{"compound": "an extra O atom in amorphous NbN", "system": "mean over cells", "method": "DFT (r2SCAN)", "remark": "not checked against measurements; a most stable site has a host atom moved to another place, and a lower one may have been missed; a cell of the glass isn't fully settled; the settled glass's own saddles weren't calculated, which makes the barrier unsure; a learned potential made the glass", "zero-point correction to the activation energy of diffusion [eV]": -0.01}